Compound  Symmetry  Functional  Result
RbCsTe  P4/nmm, tetragonal  r2SCAN+rVV10  calculated density 3.91 g/cc; energy relative to competing phases 32 meV/atom; cohesive energy (E_coh) 2.59 eV atom⁻¹
AgTa₅Hf₂  P4/mmm, tetragonal  r²SCAN  mean atomic volume 18.9 Å³ per atom